DFT results

CuNbN2 in R-3m
functional: r²SCAN
density: 6.18 g/cm^3
ΔE vs. competing phases: 135 meV atom⁻¹
E_coh: 5.55 eV atom⁻¹

ordered MnSe0.75S0.25 in No. 160
functional: GGA-PBE
calculated band gap: 0.71 eV

CsHgAs (cesium mercury arsenide) in No. 63
functional: GGA-PBE
net magnetic moment μ: 0.00 μB per atom

Ca2CrO6Sb in No. 14
functional: r²SCAN+U
ΔE_f: -2.64 eV atom⁻¹